Compound & System & Theory & Remark & Infrared intensity (per cell, field normal to the surface) [km/mol] \\
\hline
H-terminated Ge(110) (apart from the reaction site) & band of the rock of GeH3 bonded to Ge (2 modes per cell) at the reacting site after the step GeH4(g) → GeH3* + H* (at two bonded surface atoms (bare Ge and bare Ge)), A$_{cell}$ = 1.4 nm² & PBEsol & not checked against measurements; the product may have lower forms & 1.4 \\
4H-SiC(0001), with one H on each top Si atom & band of the symmetric N-C stretch of CH3 bonded to N (mixed with the rock of CH3 bonded to N; 3 modes per cell) at the reacting site after the step Si-H* + Hf(NMe2)4 → Si-Hf(NMe2)3* + HNMe2, 1.0 nm² cell & r2SCAN+rVV10 & not checked against measurements; the product may have lower forms & 14 \\